Calculated properties

formula	space group	theory	remark	relative energy vs. the Ia-3 polymorph [meV atom⁻¹]
corundum-type diindium trioxide	R-3c	r2SCAN	doubtful: it includes the strain energy of another functional's geometry	20.53
La2O3	P6/mmm	PBEsol	-	245.0